With HSE06 on r2SCAN geometries, we obtain for a Zn atom (bonded to 4 O; 2.90 Å from the defect) at an O vacancy holding one H (charge +1; as H on metal; the missing O was bonded to 4 Zn; nearest metals Zn at 1.8 Å, Zn at 1.8 Å, Zn at 2.4 Å, Zn at 2.9 Å and Zn at 3.1 Å) in amorphous In-Zn oxide (In:Zn = 1:5) (remark: such values missed their lab check; a learned potential made the glass) a ⁶⁷Zn NQCC (C_Q) of 16.6 MHz.
Calculations on a Zn atom (neighbours O at 1.92, 1.97 and 1.98 Å; H at 1.68 Å; nearest metal Ga at 3.04 Å; 1.68 Å from the defect) at interstitial H (charge -1; as H on metal; nearest metals Zn at 1.7 Å, In at 2.0 Å, In at 2.6 Å, Zn at 3.0 Å and Ga at 3.1 Å) in a-InGaZnO (In:Ga:Zn = 1:2:1) with HSE06 on r2SCAN geometries (remark: such values missed their lab check; a learned potential made the glass; usually not the lowest form at this charge) yield a ⁶⁷Zn NQCC (C_Q) of 17.0 MHz and an EFG asymmetry parameter η of 0.63.